Simulation summary

In on Sn's site in free-standing monolayer SnS (puckered); HSE06 hybrid DFT; stable charge state, max. 1 e; lowest stable charge state -1 e
ordered Ga0.125Al0.875N in Cm, P_N, ordered alloy, Wyckoff position 2a, neighbors: 3 Al + 1 Ga, mean distance 1.91 Å; r2SCAN with HSE06 band edges (remark: a further charge may be stable); most positive stable charge 6 e; minimum stable charge state 0.00 e
HfZrO4 in Cmmm, In on Hf's site; r2SCAN with HSE06 band edges (remark: a further charge may be stable; this method missed its lab check); most positive stable charge 0.00 e; minimum stable charge state -1 e
α-quartz silica, Pd_i; r2SCAN with HSE06 band edges (remark: a lower state may be missing); most positive stable charge 2 e; minimum stable charge state -2 e
3C-silicon carbide in F-43m, Cr_C; HSE06 hybrid DFT (remark: a charge may not be stable; this method missed its lab check); most positive stable charge 3 e
zircon (ZrSiO4), Bi_Zr; r2SCAN with HSE06 band edges (remark: this method missed its lab check); most positive stable charge 1 e; minimum stable charge state -1 e
2H-molybdenum disulphide in P63/mmc, C_S; DD-RSH-CAM (remark: a further charge may be stable); most positive stable charge 0.00 e; minimum stable charge state -1 e
zinc-blende InSb in F-43m, Si on Sb's site; DD-RSH-CAM (remark: this method missed its lab check); most positive stable charge 0.00 e; minimum stable charge state -1 e
zinc blende boron nitride, C_i; DD-RSH-CAM (remark: a lower state may be missing; this method missed its lab check); most positive stable charge 2 e; minimum stable charge state -2 e
rutile germania, Si_i; r2SCAN with HSE06 band edges (remark: a further charge may be stable; a lower state may be missing); most positive stable charge 4 e; minimum stable charge state 0.00 e
germanium, P_i; r2SCAN with HSE06 band edges (remark: a lower state may be missing; this method missed its lab check); most positive stable charge 1 e; minimum stable charge state -1 e
monoclinic gallium(III) oxide, Ni_i; r2SCAN with HSE06 band edges (remark: a lower state may be missing; a further charge may be stable; the carriers may be the host's own; a charge may not be stable); most positive stable charge 4 e
γ-indium monoselenide, Sn_Se, site 3a, first coordination shell 3 × In, average site–In distance 2.65 Å; DD-RSH-CAM (remark: a further charge may be stable); most positive stable charge 0.00 e
ordered In0.125Al0.875N in Cm, Ir_Al, ordered-alloy cell, site 4b, N coordination number 4, mean interatomic distance to these N atoms 1.90 Å; r2SCAN with HSE06 band edges; most positive stable charge 2 e; minimum stable charge state -2 e
indium arsenide, C_As; r2SCAN+rVV10 with HSE06 band edges (remark: this method missed its lab check); most positive stable charge 0.00 e; minimum stable charge state -1 e
α-germanium telluride in R3m, Ag_Ge; HSE06 hybrid DFT (remark: this method missed its lab check); most positive stable charge 0.00 e; minimum stable charge state -1 e
rutile tin dioxide, K_Sn; r2SCAN with HSE06 band edges (remark: a further charge may be stable); most positive stable charge -1 e; minimum stable charge state -3 e
ordered Ge0.25Si0.75 in P-4m2, Mn_Ge, alloy with an ordered atomic arrangement; HSE06 hybrid DFT (remark: a charge may not be stable; this method missed its lab check); most positive stable charge 1 e
indium nitride, F_N; DD-RSH-CAM (remark: a further charge may be stable; this method missed its lab check); most positive stable charge 2 e; minimum stable charge state 0.00 e
wurtzite beryllium oxide in P63mc, In_Be; r2SCAN with HSE06 band edges (remark: a further charge may be stable; this method missed its lab check); most positive stable charge 1 e; minimum stable charge state -3 e
bixbyite In2O3 in Ia-3, Se on O's site; r2SCAN with HSE06 band edges (remark: a further charge may be stable; the carriers may be the host's own; a charge may not be stable); most positive stable charge 6 e
wurtzite CdSe in P63mc, interstitial H; HSE06 hybrid DFT; most positive stable charge 1 e; minimum stable charge state 0.00 e
baddeleyite-type hafnia, substitutional vanadium impurity at the Hf site; r2SCAN with HSE06 band edges (remark: this method missed its lab check); most positive stable charge 1 e; minimum stable charge state -2 e
W–Se divacancy in freestanding monolayer 2H-WSe2; dielectric-dependent range-separated hybrid r2SCAN; stable charge state, max. 1 e; lowest stable charge state -2 e